Computed values

Sr2PdAg3Ga4 in P-4m2 was studied in DFT (r2SCAN), where its interband ε2 at 3 eV equals 3.8 and its interband ε2 at 5 eV equals 4.8.

Within DFT (r2SCAN), monoclinic Pd4Au3Sn2 in C2/m, monoclinic is found to have an interband ε2 at 0.5 eV of 60, an interband ε2 at 0.75 eV of 43, an interband ε2 at 1 eV of 26, an interband ε2 at 1.25 eV of 21, an interband ε2 at 1.5 eV of 14 and an interband ε2 at 2 eV of 10.

Within DFT (r2SCAN), hexagonal LaPtP in P6_3/mmc, hexagonal is found to have an interband ε2 at 0.5 eV of 24, an interband ε2 at 0.75 eV of 14, an interband ε2 at 1 eV of 10, an interband ε2 at 1.25 eV of 26, an interband ε2 at 1.5 eV of 19 and an interband ε2 at 2 eV of 9.4.

Within DFT (r2SCAN), α-MoB2 is found to have an interband ε2 at 0.5 eV of 41, an interband ε2 at 0.75 eV of 65, an interband ε2 at 1 eV of 44, an interband ε2 at 1.25 eV of 41, an interband ε2 at 1.5 eV of 38 and an interband ε2 at 2 eV of 26.

Within DFT (r2SCAN), orthorhombic CaY3Pt2 in Pmc2_1, orthorhombic is found to have an interband ε2 at 0.5 eV of 61, an interband ε2 at 0.75 eV of 35, an interband ε2 at 1 eV of 22, an interband ε2 at 1.25 eV of 16, an interband ε2 at 1.5 eV of 16 and an interband ε2 at 2 eV of 17.

orthorhombic Nb13Rh3 in Amm2, orthorhombic was studied in DFT (r2SCAN), where its interband ε2 at 3 eV equals 18 and its interband ε2 at 5 eV equals 15.

Within DFT (r2SCAN), MgPd14Sn in P4/mmm is found to have an interband ε2 at 3 eV of 9.7 and an interband ε2 at 5 eV of 5.1.

Zr4Ti3 in P63/m was studied in DFT (r2SCAN), where its interband ε2 at 0.5 eV equals 67, its interband ε2 at 0.75 eV equals 65, its interband ε2 at 1 eV equals 51, its interband ε2 at 1.25 eV equals 40, its interband ε2 at 1.5 eV equals 34 and its interband ε2 at 2 eV equals 30.

orthorhombic Ta3Ni4Si4 in Immm, orthorhombic was studied in DFT (r2SCAN), where its interband ε2 at 0.5 eV equals 34, its interband ε2 at 0.75 eV equals 26, its interband ε2 at 1 eV equals 27, its interband ε2 at 1.25 eV equals 25, its interband ε2 at 1.5 eV equals 19 and its interband ε2 at 2 eV equals 18.

Within DFT (r2SCAN), tetragonal Pr2Pd2In in P4/mbm, tetragonal is found to have an interband ε2 at 0.5 eV of 73, an interband ε2 at 0.75 eV of 62, an interband ε2 at 1 eV of 35, an interband ε2 at 1.25 eV of 20, an interband ε2 at 1.5 eV of 17 and an interband ε2 at 2 eV of 14.

tetragonal LiMg2Pt5 in I4/mmm, tetragonal was studied in DFT (r2SCAN), where its interband ε2 at 3 eV equals 12 and its interband ε2 at 5 eV equals 5.6.

Within DFT (r2SCAN), orthorhombic Ta2NiB3 in Fmmm, orthorhombic is found to have an interband ε2 at 3 eV of 16 and an interband ε2 at 5 eV of 12.